With vdW-DF-cx, we obtain for the (110) facet of Au1 In2 Pd8 (space group C2/m, no. 12) (7.7 Å film) an average DOS within approximately ±0.2 eV of the Fermi level of 0.579 states/eV per atom.
With HSE, we obtain for a neutral vacant Co site (Va_Co) in Co3 La7 Y1 (space group P3, no. 143) (33-atom cell) an average DOS within approximately ±0.4 eV of the Fermi level of 0.940 states/eV per atom.